We ran PET-OMAD-S (machine-learned potential) on Hf₂MoGa₂ (No. 127) and found that its volume is 17.3 Å³/atom. When Ta₂NbSe₄ (No. 6) is calculated with PET-MAD-S 1.6 (machine-learned potential), the volume is 21.8 Å³/atom. We ran PET-MAD-S 1.6 (machine-learned potential) on Au₃Sn (No. 225) and found that its volume is 19.2 Å³/atom. We ran TPSS on MgHf₃N (No. 221) and found that its volume is 17.6 Å³/atom.